First-principles data

| crystal | system | functional | remark | s-orbital spin population in the atom's PAW sphere [electrons] | on-site p spin magnetisation within the PAW radius [electrons] | on-site d spin population (PAW sphere) [electrons] |
|---|---|---|---|---|---|---|
| amorphous InGaZnO4 (cooled at 3 K/ps) | In atom (neighbours O at 2.08, 2.10, 2.14, 2.22, 2.37 and 2.48 Å; nearest metal Zn at 3.13 Å; 4.07 Å from the defect) at an O vacancy (charge +1; the missing O was bonded to 2 In, 1 Ga and 1 Zn; nearest metals Ga at 1.6 Å, Zn at 2.0 Å, In at 2.1 Å, In at 2.5 Å and Zn at 3.3 Å) | DFT (r2SCAN) | a learned potential made the glass; this form is never the stable one in HSE06 | -0.002 | -0.001 | 0.000 |